{"compound": "AlClF on Al-terminated D0₂₃-ZrAl₃(110)", "method": "rev-vdW-DF2", "shortest Al–Zr bond length between adsorbate and surface [Å]": 2.74, "shortest aluminum-aluminum bond from adsorbate to surface [Å]": 2.81, "shortest F–Al bond length between adsorbate and surface [Å]": 1.91, "Al–Cl bond distance in the adsorbate [Å]": 2.13, "Al–F bond distance in the adsorbate [Å]": 1.84}